- Sr2YCu2CrO8 (space group P4/mmm): r²SCAN+U formation enthalpy -2.35 eV/atom
- CdC12N2H10Br2 (space group P-1): r²SCAN+rVV10 formation enthalpy -0.11 eV/atom
- Tl3AcSc2Se6 (space group C2/m): r²SCAN+rVV10 formation enthalpy -1.49 eV/atom
- Mn3Cr3O8 (space group C2/m): r²SCAN+U formation enthalpy -2.26 eV/atom
- Nb3Ir5 (space group Cmmm): r2SCAN meta-GGA formation enthalpy -0.58 eV/atom
- CeU4O10 (space group I4/mmm): r²SCAN+U formation enthalpy -3.71 eV/atom
- NiPt12Cu6 (space group R-3): r2SCAN meta-GGA formation enthalpy -0.12 eV/atom
- ThTiPt4Al2 (space group R-3m): r2SCAN meta-GGA formation enthalpy -1.18 eV/atom
- Rh5In4Sn (space group P4/mmm): r2SCAN meta-GGA formation enthalpy -0.48 eV/atom
- NiPd6Sb (space group C2/m): r2SCAN meta-GGA formation enthalpy -0.20 eV/atom
- YAsSe4 (space group P-1): r²SCAN+rVV10 formation enthalpy -0.89 eV/atom
- MgMn6Nb4O18 (space group P3): r²SCAN+U formation enthalpy -2.54 eV/atom
- TaNi2Ru (space group I4/mmm): r2SCAN meta-GGA formation enthalpy -0.27 eV/atom
- Rh5PdGa6 (space group Immm): r2SCAN meta-GGA formation enthalpy -0.68 eV/atom
- Fr2SnP2 (space group Ibam): r²SCAN+rVV10 formation enthalpy -0.48 eV/atom
- Cs3Pa3ZrTe8 (space group R-3m): r²SCAN+rVV10 formation enthalpy -1.15 eV/atom
- Y4RhAg (space group F-43m): r2SCAN meta-GGA formation enthalpy -0.45 eV/atom
- Fr4Pa3Si4O17 (space group C2/m): r2SCAN meta-GGA formation enthalpy -3.16 eV/atom
- Ag3Zn4 (space group Immm): r2SCAN meta-GGA formation enthalpy -0.02 eV/atom
- CsLiCeBr6 (space group P-31c): r²SCAN+rVV10 formation enthalpy -1.82 eV/atom
- Rb2K2HgBi2 (space group R-3m): r²SCAN+rVV10 formation enthalpy -0.47 eV/atom
- Fr2TlAlH6 (space group Fm-3m): r2SCAN meta-GGA formation enthalpy -0.16 eV/atom
- NbVW2 (space group F-43m): r2SCAN meta-GGA formation enthalpy -0.05 eV/atom
- Cs6ZnF8 (space group R-3): r2SCAN meta-GGA formation enthalpy -2.79 eV/atom
- La2Rh2Zn (space group P4/mbm): r2SCAN meta-GGA formation enthalpy -0.63 eV/atom
- Sc2Rh5CuB2 (space group P4/mbm): r2SCAN meta-GGA formation enthalpy -0.78 eV/atom
- VCo2Al3 (space group P4/mmm): r2SCAN meta-GGA formation enthalpy -0.44 eV/atom
- MoMnSi (space group P-62m): r2SCAN meta-GGA formation enthalpy -0.38 eV/atom
- Sr2BiF2 (space group I4/mmm): r2SCAN meta-GGA formation enthalpy -2.96 eV/atom
- Ba2In6Sn3 (space group P-62m): r2SCAN meta-GGA formation enthalpy -0.33 eV/atom
- Hg3PaTe2Cl6 (space group P21/c): r²SCAN+rVV10 formation enthalpy -1.30 eV/atom
- La8As5P (space group I-4): r²SCAN+rVV10 formation enthalpy -1.55 eV/atom